Computed values

* InGaZnO4 (amorphous, quench rate = 270 K/ps), O atom (bonded to 3 In and 2 Zn; to 1 In and 2 Zn without the defect; 3.71 Å from the defect) at interstitial H (charge +1; as a hydroxyl; nearest metals Ga at 2.4 Å, Zn at 2.5 Å, Zn at 2.6 Å, In at 2.9 Å and Zn at 2.9 Å): r²SCAN (remark: such values missed their lab check; a learned potential made the glass; includes a lasting rearrangement of the glass) C_Q (e²qQ/h) of ¹⁷O -2.16 MHz, ηQ 0.68